First-principles data

1. Ba₂Pd₆GeAs [R3̄m]: hybrid DFT (HSE06) calculated band gap 0.00 eV
2. Ca₅As₄P₄ [C2/m]: DFT (r2SCAN) ΔH_f -1.05 eV per atom
3. Rb₂ZrCl₄Br₂ [I4/m], (101) facet, 11.9 Å film: DFT-PBEsol valence band maximum below the vacuum level 6.62 eV
4. CoPt₆Ni₅ [Cmmm]: DFT-PBEsol electronic density of states near the Fermi level (within about 0.4 eV) 1.397 states/eV per atom, spin polarization P close to the Fermi level -38.79 %, arithmetic mean of the Voigt and Reuss shear moduli 109.3 GPa, isotropic Young's modulus in the Voigt–Reuss–Hill (VRH) scheme 286.7 GPa, maximum site-projected spin moment 1.983 μB, VRH Poisson's ratio 0.311
5. La₃AgAl₃Ge₂ [P31m], neutral germanium-on-aluminum antisite (Ge_Al), 27-atom cell, from the pure elements: DFT (LDA) (remark: doubtful: it includes the strain energy of another functional's geometry) formation energy -0.06 eV
6. Nb₅Mo₄ [I4/mmm], (110) facet, 20.4 Å film: hybrid DFT (HSE06) electronic density of states near the Fermi level (within about 0.2 eV) 0.668 states/eV per atom
7. BSe, isolated sheet: DFT (LDA) electron affinity χ 3.09 eV
8. Hf₃Si₂ [P4/mbm], aluminum atom occupying a silicon lattice site (Al_Si), 1 in 12: hybrid DFT (HSE06) electronic density of states near the Fermi level (within about 0.4 eV) 0.524 states/eV per atom
9. KHSeO₃ [P1̄], (001) facet, 11.7 Å film: DFT (r2SCAN) electron affinity χ 0.76 eV
10. Ta₂NbAl₉ [I4/mmm], neutral aluminum-on-niobium antisite (Al_Nb), 48-atom cell: DFT (r2SCAN) mean outward displacement of first-shell atoms from the defect site 0.011 Å, maximum host-atom displacement Δr_max 0.030 Å
11. La₂CoNiO₆ [R3̄]: DFT (r2SCAN) magnetic moment per atom 0.30 μB per atom
12. Sc₂ZrIn [I4/mmm], (100) facet, 6.6 Å film: vdW-DF-cx work function φ 3.47 eV
13. Hf₃Ta₄NbC₈ [Cm], phosphorus atom occupying a carbon lattice site (P_C) (site 2 of 8), 1 in 24: r2SCAN+D3(BJ)-ATM substitution energy E_sub 1.26 eV
14. Fe₅Si [Cmmm]: HSEsol calculated band gap 0.00 eV
15. TiSe₂ [Fd3̄m], (001) facet, 5.0 Å film: DFT-PBEsol electron affinity χ 5.18 eV
16. Hf₄AuC₂S [P6̄m2], neutral sulfur vacancy (V_S), 32-atom cell, from the pure elements: optB88-vdW (remark: doubtful: it includes the strain energy of another functional's geometry) formation energy 4.41 eV
17. ordered PtGe₀.₅Sn₀.₅ [Pmmn], neutral platinum vacancy (V_Pt), 32-atom cell: DFT (r2SCAN) mean outward displacement of first-shell atoms from the defect site -0.053 Å, maximum host-atom displacement Δr_max 0.110 Å
18. W₂MoSiC₄ [P3m1], boron atom occupying a carbon lattice site (B_C) (next to 3 Mo and 1 W), 1 in 16: v2-sregTM electronic density of states near the Fermi level (within about 0.4 eV) 0.472 states/eV per atom
19. Cs5CuBi2 [R-3m]: hybrid DFT (HSE06) calculated band gap 0.96 eV
20. MgGdAg [P6̄2m], (101̄0) facet, 6.6 Å film: PBEsol+SOC (remark: not the ground state; doubtful: the cell's symmetry or starting geometry may have kept it from a lower structure) magnetic moment per atom 2.50 μB per atom
21. Tl2MnSnBr6 [R-3]: DFT (r2SCAN) magnetic moment per atom 0.50 μB per atom
22. Ni₂Cu₃Ag₃Al₂ [Pm]: DFT (r2SCAN) average volume per atom 13.8 Å³/atom
23. ZrSn3Se8 [P2/m], sheet, 2 layers: r2SCAN+D3(BJ) energy of cleavage 0.31 J/m2
24. HfV5 [P2/m]: PET-OMAD-S (machine-learned potential) B_0 146 GPa
25. Ni₂AuInSb [P3m1]: DFT-PBEsol electronic density of states near the Fermi level (within about 0.2 eV) 0.407 states/eV per atom, arithmetic mean of the Voigt and Reuss shear moduli 45.02 GPa, isotropic Young's modulus in the Voigt–Reuss–Hill (VRH) scheme 121.2 GPa, c11 194.8 GPa, c12 121.0 GPa, c13 86.81 GPa
26. AuInSb [P3m1], neutral gold vacancy (V_Au), 27-atom cell: hybrid DFT (HSE06) electronic density of states near the Fermi level (within about 0.4 eV) 0.436 states/eV per atom
27. Sr₂PdGa₃ [P6̄m2]: PET-MAD-S 1.6 (machine-learned potential) c44 25.81 GPa, VRH Poisson's ratio 0.265, longitudinal sound speed in the polycrystalline material 4.091 km/s, isotropic aggregate V_S 2.313 km/s, Debye temperature derived from elastic moduli 261.6 K
28. NiCu [P6₃/mmc]: hybrid DFT (HSE06) electronic density of states near the Fermi level (within about 0.4 eV) 0.482 states/eV per atom
29. Ti₆ZnTe₂ [P6̄2m]: r2SCAN+rVV10+SOC (remark: doubtful: it includes the strain energy of another functional's geometry) ΔH_f -0.45 eV per atom
30. TiV₂Ir [F4̄3m], niobium atom occupying a vanadium lattice site (Nb_V) (next to 4 Ti and 4 V), 1 in 16: hybrid DFT (HSE06) electronic density of states near the Fermi level (within about 0.4 eV) 0.679 states/eV per atom
31. EuLaI₄ [C2/c], chlorine atom occupying an iodine lattice site (Cl_I) (site 2 of 2), 1 in 16: hybrid DFT (HSE06) (remark: doubtful: it includes the strain energy of another functional's geometry) substitution energy E_sub -0.83 eV
32. Nb3V [Fm-3m], neutral Nb vacancy (next to 4 Nb and 4 V), 32-atom cell: DFT (r2SCAN) electronic density of states near the Fermi level (within about 0.4 eV) 1.347 states/eV per atom